First-principles data

Q: What does r2SCAN molecular dynamics give for one impact of a neutral 25 eV Ar atom on fluorinated monoclinic HfO2(-111) surface with 18.3 F atoms per nm² (incidence angle 55° to the normal, impact parameters 1.61 Å (F, 1.2 Å above the top) and 1.79 Å (F, 0.3 Å above the top), 0 K, depth zero at the highest host atom, positive inward, negative outward) (remark: one trajectory, not a mean)?
A: The distance between the projectile and the closest atom at time 1.2 fs is 3.25 Å, the distance between the projectile and the closest atom at time 7.1 fs is 2.88 Å, the distance between the projectile and the closest atom at time 13 fs is 2.63 Å, the distance between the projectile and the closest atom at time 18.9 fs is 2.54 Å, the distance between the projectile and the closest atom at time 24.9 fs is 2.59 Å and the distance between the projectile and the closest atom at time 30.8 fs is 2.14 Å.

Task: estimate the r2SCAN molecular dynamics result for one impact of a neutral 50 eV Ar atom on rearranged amorphous Si3N4 with NH2 and NH groups (75° off-normal incidence, trajectory 0.93 Å from H 0.8 Å beneath the top and 1.55 Å from N 1.4 Å beneath the top, 0 K substrate, depths referenced to the uppermost host atom, positive downward, negative above it) (remark: one trajectory, not a mean; a learned potential made the glass).
Answer: distance between the projectile and the closest atom at time 0.8 fs 3.02 Å, distance between the projectile and the closest atom at time 5 fs 2.61 Å, distance between the projectile and the closest atom at time 9.2 fs 2.03 Å, distance between the projectile and the closest atom at time 13.4 fs 1.60 Å, distance between the projectile and the closest atom at time 17.8 fs 1.65 Å and distance between the projectile and the closest atom at time 18.6 fs 1.72 Å

Task: estimate the r2SCAN molecular dynamics result for one impact of a neutral 25 eV Ar atom on free sheet of graphene (incident along the normal, aimed at a point 0.1 Å from the middle of the widest gap between the top atoms, on a line that passes 1.32 Å from C at the top and 1.36 Å from C at the top, slab at 0 K, depths below the host's highest atom, negative above it) (remark: one trajectory, not a mean).
Answer: distance between the projectile and the closest atom at time 71.4 fs 3.58 Å

Task: estimate the r2SCAN molecular dynamics result for one impact of a neutral 25 eV Kr atom on clean (110) surface of tungsten (incident perpendicular to a 0 K slab, targeted 0.1 Å from the uppermost W atom, undeflected path passing 0.10 Å from a top W atom and 1.48 Å from one 2.1 Å below the top, depths positive below and negative above the uppermost host atom) (remark: one trajectory, not a mean).
Answer: distance between the projectile and the closest atom at time 1.3 fs 4.40 Å, distance between the projectile and the closest atom at time 9.8 fs 3.75 Å, distance between the projectile and the closest atom at time 18.4 fs 3.10 Å, distance between the projectile and the closest atom at time 27 fs 2.45 Å, distance between the projectile and the closest atom at time 36.2 fs 1.83 Å and distance between the projectile and the closest atom at time 42.6 fs 1.66 Å

Q: What does r2SCAN molecular dynamics give for one impact of a neutral 15 eV Ar atom on GaN(10-10) surface without adsorbates (at normal incidence onto a 0 K slab, trajectory passing 1.79 Å from N at the top and 1.80 Å from Ga 0.3 Å lower, depths measured from the host's highest atom, positive downward, negative above) (remark: one trajectory, not a mean)?
A: The distance between the projectile and the closest atom at time 63.2 fs is 2.29 Å, the distance between the projectile and the closest atom at time 79.8 fs is 2.80 Å, the distance between the projectile and the closest atom at time 93.9 fs is 3.17 Å, the distance between the projectile and the closest atom at time 107.9 fs is 3.64 Å and the distance between the projectile and the closest atom at time 121.9 fs is 4.08 Å.

Q: What does r2SCAN molecular dynamics give for one impact of a neutral 50 eV Ar atom on clean (111) surface of copper (projectile launched perpendicular to the surface, aimed to miss one top-layer copper atom by 1.39 Å and another by 1.43 Å, 0 K target, depths taken from the highest host atom, negative above it) (remark: one trajectory, not a mean)?
A: The distance between the projectile and the closest atom at time 29.2 fs is 1.64 Å, the distance between the projectile and the closest atom at time 38.8 fs is 1.45 Å, the distance between the projectile and the closest atom at time 70.4 fs is 2.55 Å, the distance between the projectile and the closest atom at time 108.5 fs is 3.07 Å, the distance between the projectile and the closest atom at time 126.2 fs is 3.49 Å and the distance between the projectile and the closest atom at time 160.7 fs is 4.34 Å.

Q: What does r2SCAN molecular dynamics give for one impact of a neutral 50 eV Ar atom on TiN(100) surface without adsorbates (at normal incidence, aim 0.1 Å from the highest Ti, passing 0.10 Å from Ti at depth 0.2 Å and 0.10 Å from N at depth 2.2 Å, slab at T = 0 K, depths relative to the highest host atom (positive below, negative above)) (remark: one trajectory, not a mean)?
A: The distance between the projectile and the closest atom at time 30.2 fs is 2.17 Å, the distance between the projectile and the closest atom at time 46.9 fs is 2.87 Å, the distance between the projectile and the closest atom at time 61.9 fs is 3.06 Å, the distance between the projectile and the closest atom at time 75.8 fs is 3.31 Å, the distance between the projectile and the closest atom at time 90.8 fs is 3.95 Å and the distance between the projectile and the closest atom at time 106.1 fs is 4.64 Å.